Q: What does optB88-vdW give for SnPt2Se6 (tin platinum selenide) in P-3m1 (+3% biaxial strain in (0001), no Poisson relaxation)?
A: The N(E) within ~0.2 eV of EF is 0.120 states/eV per atom.

Q: What does GGA-PBEsol give for ScTaPd6 intermetallic in P4/mmm (uniaxial ε_[110] = +3%, ε⊥ = 0) (remark: doubtful)?
A: The N(E) within ~0.2 eV of EF is 0.256 states/eV per atom.

Q: What does GGA-PBEsol give for NbGe (niobium germanide) in F-43m?
A: The N(E) within ~0.2 eV of EF is 1.090 states/eV per atom and the avg. Fermi velocity vF is 3.095 10⁵ m/s.

Task: estimate the GGA-PBEsol result for RuNiGe4 in R-3m (+2% biaxial strain in the (10-10) plane).
Answer: N(E) within ~0.2 eV of EF 0.495 states/eV per atom, total energy per atom referenced to zero strain 5.293 meV/atom and average in-plane normal stress (+ tensile, − compressive) 2.685 GPa

Q: What does GGA-PBEsol give for CoPdGe (cobalt palladium germanide) in P4/nmm?
A: The N(E) within ~0.2 eV of EF is 0.975 states/eV per atom, the spin polarisation near the Fermi level is -56.56 % and the highest spin magnetic moment among all atomic sites is 0.493 Bohr magnetons.

Q: What does r2SCAN meta-GGA give for ThNi2 intermetallic in P6/mmm?
A: The N(E) within ~0.2 eV of EF is 1.101 states/eV per atom and the avg. Fermi velocity vF is 3.003 10⁵ m/s.

Task: estimate the GGA-PBE result for tungsten hemiboride in I4/mcm (-3% biaxial strain in (001), no Poisson relaxation).
Answer: N(E) within ~0.2 eV of EF 0.530 states/eV per atom, total energy per atom referenced to zero strain 56.52 meV/atom and average in-plane normal stress (+ tensile, − compressive) -26.16 GPa

Task: estimate the GGA-PBEsol result for FeNiBP in Pm (at 6 GPa).
Answer: N(E) within ~0.2 eV of EF 0.558 states/eV per atom

Q: What does rev-vdW-DF2 give for MnBiTe3 (manganese bismuth telluride) in C2/m (under +1.5% shear between [001] and [010]) (remark: doubtful)?
A: The N(E) within ~0.2 eV of EF is 0.269 states/eV per atom.

Task: estimate the GGA-PBEsol result for γ-titanium monohydride in P4_2/mmc (+2.4% biaxial strain in (001), no Poisson relaxation).
Answer: N(E) within ~0.2 eV of EF 0.599 states/eV per atom, avg. Fermi velocity vF 2.395 10⁵ m/s, total energy per atom referenced to zero strain 9.272 meV/atom and average in-plane normal stress (+ tensile, − compressive) 6.310 GPa

Task: estimate the WC result for Na4CdTl3 intermetallic in P-4m2 (remark: doubtful).
Answer: N(E) within ~0.2 eV of EF 0.276 states/eV per atom

Task: estimate the SCAN result for Si2CGe in Pm.
Answer: N(E) within ~0.2 eV of EF 0.053 states/eV per atom